Calculated properties

Crystal; Case; Theory; Remark; Result
HCOOH* → COOH* + H* on Rh(111) precovered with 3.0 PF₃/nm²; slab cell with a surface area of 1.01 nm²; rev-vdW-DF2; -; "C-H separation at the saddle point for the dissociating bond 1.17 Å; transition-state imaginary-mode wavenumber with immobile slab atoms, sign dropped 105 cm⁻¹; Bader charge on the adsorbate in the transition state (net) -0.16 e; zero-point energy correction to the forward activation energy -0.06 eV"
Cu(110) (clean surface); "Cl atom (in ClMoO2; bonded to Mo, and to Cu of the surface) of the adsorbed product of the step MoO2Cl2 → MoO2Cl* + Cl*, coverage 0.93 × 10¹⁴ cm⁻²"; RPBE ΔSCF on r²SCAN+rVV10 geometries; "its lab check passed, but had no case like this; not fully relaxed in its magnetic state; the product may have lower forms"; E_B(Cl 2p3/2) (E_F = 0, calibrated to one experimental line) 199.01 eV
the aqueous cleavage of the Hf-O bond of Hf(OSiH3)2(OH)-OSiH3 (a cluster model of a silicate of Hf) by HF with H3O⁺; 3 further explicit waters, etchant at 1 mol/L, its parts already together, an alternative to the lowest path found, a path on which the metal first binds the new group; ωB97M-V/SMD//B3LYP-D4; "this method missed its lab check; the metal has fewer neighbors than in many solids, so may react far more easily than its film; the metal may hold too few waters; ωB97M-V's barriers on metals are below measured ones; forms with a further bridge, which can be much lower, were left out"; Gibbs free energy of activation ΔG‡ at 25 °C for the greatest climb from the reactants or any previously reached minimum 30.6 kJ/mol
CuCl₂(001) surface; reaction Cu(OH)* + Cl* → Cu vacancy + CuCl(OH)(g) at a top Cu atom (originally bonded to 4 Cl), 1.67 nm² slab cell; rev-vdW-DF2//r²SCAN+rVV10; "not checked against measurements; a lower magnetic state may exist; its electronic state is in doubt"; etch product desorption energy 3.01 eV